DFT results

CuBiS (P1) by DFT-r2SCAN -> D<sub>calc</sub> 7.06 g cm⁻³, formation energy ΔE<sub>cp</sub> relative to the most competing phases 75 meV atom⁻¹, atomization energy per atom 3.21 eV atom⁻¹, total density of states (TDOS) at E<sub>F</sub> 0.09 per eV per atom
ZrTl<sub>2</sub>Te<sub>3</sub> (P2<sub>1</sub>/m) by r²SCAN+rVV10 -> D<sub>calc</sub> 7.39 g cm⁻³, formation energy ΔE<sub>cp</sub> relative to the most competing phases -5 meV atom⁻¹, atomization energy per atom 3.75 eV atom⁻¹
monoclinic hafnium oxide, no spin by DFT-r2SCAN -> D<sub>calc</sub> 10.10 g cm⁻³, atomization energy per atom 7.82 eV atom⁻¹ [lab value: HfO2 (monoclinic, P21/c): cohesive energy = 7.6959 eV per atom (0 K); HfO2 (monoclinic, baddeleyite type, P21/c): density = 10.108 g/cm³ (298 K, X-ray density)]
ThPd2Zn9 (I41/amd) by DFT-r2SCAN -> D<sub>calc</sub> 9.08 g cm⁻³, formation energy ΔE<sub>cp</sub> relative to the most competing phases 4 meV atom⁻¹, atomization energy per atom 2.66 eV atom⁻¹, total density of states (TDOS) at E<sub>F</sub> 0.39 per eV per atom
Ba2P2S6 (P21/c) by r²SCAN+rVV10 -> D<sub>calc</sub> 3.44 g cm⁻³, formation energy ΔE<sub>cp</sub> relative to the most competing phases -64 meV atom⁻¹, atomization energy per atom 4.40 eV atom⁻¹
sodium ferrate(IV) (Na<sub>4</sub>FeO<sub>4</sub>) (P-1) by r²SCAN+rVV10 -> D<sub>calc</sub> 3.04 g cm⁻³, formation energy ΔE<sub>cp</sub> relative to the most competing phases -28 meV atom⁻¹, atomization energy per atom 3.99 eV atom⁻¹
Sr<sub>2</sub>OTe (P4/nmm) by DFT-r2SCAN -> D<sub>calc</sub> 4.24 g cm⁻³, formation energy ΔE<sub>cp</sub> relative to the most competing phases 254 meV atom⁻¹, atomization energy per atom 4.42 eV atom⁻¹
Ca5Ni9P7 (P-6) by DFT-r2SCAN -> D<sub>calc</sub> 4.85 g cm⁻³, formation energy ΔE<sub>cp</sub> relative to the most competing phases 75 meV atom⁻¹, atomization energy per atom 4.46 eV atom⁻¹, total density of states (TDOS) at E<sub>F</sub> 0.60 per eV per atom
Nowotny–Juza MgLiAs by r²SCAN+rVV10 -> D<sub>calc</sub> 3.03 g cm⁻³, formation energy ΔE<sub>cp</sub> relative to the most competing phases -90 meV atom⁻¹, atomization energy per atom 3.05 eV atom⁻¹
InAg<sub>2</sub>Sr (Pnma) by DFT-r2SCAN -> D<sub>calc</sub> 6.86 g cm⁻³, formation energy ΔE<sub>cp</sub> relative to the most competing phases 41 meV atom⁻¹, atomization energy per atom 2.80 eV atom⁻¹, total density of states (TDOS) at E<sub>F</sub> 0.33 per eV per atom
vuorelainenite (V<sub>2</sub>MnO<sub>4</sub>) by DFT-r2SCAN -> D<sub>calc</sub> 4.83 g cm⁻³, formation energy ΔE<sub>cp</sub> relative to the most competing phases -36 meV atom⁻¹, atomization energy per atom 5.90 eV atom⁻¹ [lab value: density = 4.76 g/cm³ (cubic spinel, pycnometry)]
HoPt7 (Fm-3m) by DFT-r2SCAN -> D<sub>calc</sub> 19.73 g cm⁻³, formation energy ΔE<sub>cp</sub> relative to the most competing phases 23 meV atom⁻¹, total density of states (TDOS) at E<sub>F</sub> 1.09 per eV per atom
Re<sub>6</sub>CsSe<sub>8</sub>I<sub>3</sub> (P2<sub>1</sub>/c) by r²SCAN+rVV10 -> D<sub>calc</sub> 7.37 g cm⁻³, formation energy ΔE<sub>cp</sub> relative to the most competing phases 1 meV atom⁻¹, atomization energy per atom 4.76 eV atom⁻¹
Ir<sub>7</sub>Zr<sub>4</sub>Ge<sub>6</sub> (Im-3m) by DFT-r2SCAN -> D<sub>calc</sub> 12.99 g cm⁻³, formation energy ΔE<sub>cp</sub> relative to the most competing phases -54 meV atom⁻¹, atomization energy per atom 6.47 eV atom⁻¹, total density of states (TDOS) at E<sub>F</sub> 0.20 per eV per atom
ZnCd<sub>2</sub>S<sub>3</sub> (Cc) by r²SCAN+rVV10 -> D<sub>calc</sub> 4.66 g cm⁻³, formation energy ΔE<sub>cp</sub> relative to the most competing phases 8 meV atom⁻¹, atomization energy per atom 3.10 eV atom⁻¹
LaOsGe3 (I4mm) by DFT-PBEsol -> D<sub>calc</sub> 9.22 g cm⁻³, formation energy ΔE<sub>cp</sub> relative to the most competing phases -51 meV atom⁻¹, total density of states (TDOS) at E<sub>F</sub> 0.40 per eV per atom
Tc<sub>2</sub>Si (I4/mmm) by DFT-r2SCAN -> D<sub>calc</sub> 9.41 g cm⁻³, formation energy ΔE<sub>cp</sub> relative to the most competing phases -47 meV atom⁻¹, atomization energy per atom 6.16 eV atom⁻¹, total density of states (TDOS) at E<sub>F</sub> 0.46 per eV per atom
Sn<sub>8</sub>Cd<sub>4</sub>Be<sub>3</sub>RuP<sub>16</sub> (I-4) by DFT-r2SCAN -> D<sub>calc</sub> 4.59 g cm⁻³, formation energy ΔE<sub>cp</sub> relative to the most competing phases 94 meV atom⁻¹, atomization energy per atom 3.37 eV atom⁻¹, total density of states (TDOS) at E<sub>F</sub> 0.13 per eV per atom
zircon lutetium orthovanadate by r²SCAN+rVV10 -> D<sub>calc</sub> 6.32 g cm⁻³, formation energy ΔE<sub>cp</sub> relative to the most competing phases -209 meV atom⁻¹, atomization energy per atom 6.75 eV atom⁻¹ [lab value: density = 6.266 g/cm³ (zircon-type, single crystal, 296 K, X-ray density, single-crystal X-ray diffraction)]
2H-molybdenum ditelluride, no spin by r²SCAN+rVV10 -> D<sub>calc</sub> 7.57 g cm⁻³, atomization energy per atom 3.98 eV atom⁻¹ [lab value: MoTe2 (P63/mmc): density = 7.7 g/cm³, cohesive energy = 4.05 eV per atom (heats of formation)]
Ga<sub>2</sub>Zn<sub>3</sub>Se<sub>6</sub> (R3) by DFT-r2SCAN -> D<sub>calc</sub> 5.10 g cm⁻³, formation energy ΔE<sub>cp</sub> relative to the most competing phases 23 meV atom⁻¹, atomization energy per atom 3.07 eV atom⁻¹
Pd<sub>3</sub>SmS<sub>4</sub> (Pm-3n) by DFT-r2SCAN -> D<sub>calc</sub> 6.58 g cm⁻³, formation energy ΔE<sub>cp</sub> relative to the most competing phases -22 meV atom⁻¹, total density of states (TDOS) at E<sub>F</sub> 0.43 per eV per atom
Fe<sub>4</sub>La<sub>3</sub>CaO<sub>12</sub> (Pm) by DFT-r2SCAN -> D<sub>calc</sub> 6.16 g cm⁻³, formation energy ΔE<sub>cp</sub> relative to the most competing phases 10 meV atom⁻¹, atomization energy per atom 5.98 eV atom⁻¹, total density of states (TDOS) at E<sub>F</sub> 0.12 per eV per atom
Cu<sub>3</sub>Pt<sub>2</sub>Sm (P6/mmm) by DFT-r2SCAN -> D<sub>calc</sub> 12.47 g cm⁻³, formation energy ΔE<sub>cp</sub> relative to the most competing phases 5 meV atom⁻¹, total density of states (TDOS) at E<sub>F</sub> 0.24 per eV per atom
Be<sub>2</sub>GeSiN<sub>4</sub> (I-4) by DFT-r2SCAN -> D<sub>calc</sub> 4.13 g cm⁻³, formation energy ΔE<sub>cp</sub> relative to the most competing phases 7 meV atom⁻¹, atomization energy per atom 5.47 eV atom⁻¹
CdCu<sub>2</sub>O<sub>3</sub> (Pmmn) by DFT-r2SCAN -> D<sub>calc</sub> 6.73 g cm⁻³, formation energy ΔE<sub>cp</sub> relative to the most competing phases 40 meV atom⁻¹, atomization energy per atom 3.79 eV atom⁻¹
Pt<sub>3</sub>GeC<sub>32</sub>S<sub>16</sub>F<sub>48</sub> (P-1) by r²SCAN+D4 -> D<sub>calc</sub> 2.83 g cm⁻³, formation energy ΔE<sub>cp</sub> relative to the most competing phases 187 meV atom⁻¹
smirnite (Bi<sub>2</sub>O<sub>5</sub>Te) by r²SCAN+D4 -> D<sub>calc</sub> 7.90 g cm⁻³, formation energy ΔE<sub>cp</sub> relative to the most competing phases -18 meV atom⁻¹ [lab value: density = 7.78 g/cm³ (smirnite, specific gravity)]
chalcopyrite silver indium selenide (I-42d) by DFT-r2SCAN -> D<sub>calc</sub> 5.63 g cm⁻³, formation energy ΔE<sub>cp</sub> relative to the most competing phases -34 meV atom⁻¹, atomization energy per atom 3.12 eV atom⁻¹ [lab value: density = 5.82 g/cm³ (chalcopyrite, 298 K), cohesive energy = 3.122 eV per atom (heat of atomization)]
CrTm<sub>3</sub>O<sub>6</sub> (R-3) by r²SCAN+U -> D<sub>calc</sub> 8.49 g cm⁻³, formation energy ΔE<sub>cp</sub> relative to the most competing phases 16 meV atom⁻¹
AlCaB<sub>3</sub>O<sub>7</sub> (Cmme) by DFT-r2SCAN -> D<sub>calc</sub> 3.45 g cm⁻³, formation energy ΔE<sub>cp</sub> relative to the most competing phases -5 meV atom⁻¹, atomization energy per atom 6.63 eV atom⁻¹ [lab value: density = 3.44 g/cm³ (johachidolite, calculated from X-ray cell)]
YSbSe<sub>3</sub> (P2<sub>1</sub>/m) by r²SCAN+D4 -> D<sub>calc</sub> 5.19 g cm⁻³, formation energy ΔE<sub>cp</sub> relative to the most competing phases 31 meV atom⁻¹